formula & system & functional & remark & initial-state contribution to the Zn 1s binding energy shift from the average over Zn atoms in the defect-free film [eV] \\
\hline
amorphous InGaZnO4 of low density (5.24 g/cm³) & Zn atom (neighbours O at 1.85, 1.90, 2.06 and 2.10 Å; nearest metal Zn at 2.93 Å), defect-free, quenched sample 4 & r2SCAN meta-GGA & not checked against measurements; a learned potential made the glass & -0.08 \\